Calculated properties

Q: What does r2SCAN+rVV10 give for NbTaP₂ (space group Pc, monoclinic) (remark: doubtful: it includes the strain energy of another functional's geometry)?
A: The ΔHf is -1.08 eV per atom.

Task: estimate the DFT-PBEsol result for the (110) surface of CaCl₂ (calcium chloride) (space group Fm3̄m, cubic) (film thickness 4.7 Å).
Answer: surface energy γ 0.21 J m-2